DFT results

[r2SCAN meta-GGA] Bi₆Ca₂In₃Sr in C2/m: heat of formation = -0.45 eV per atom
[HSE06 hybrid DFT] Ag₅Sc in P4/mmm (remark: doubtful: it includes the strain energy of another functional's geometry): heat of formation = -0.10 eV per atom